Calculated properties

SnGe₂N₄ (R3m, #160), +2.4% biaxial strain in the (0001) plane; PBE; lattice constant a: 6.214 Å; lattice constant c: 14.90 Å; density: 6.399 g/cm³; mean distance to the nearest neighbour: 2.030 Å; shortest distance from N to its first shell of neighbours: 1.991 Å; longest distance from N to its first shell of neighbours: 2.178 Å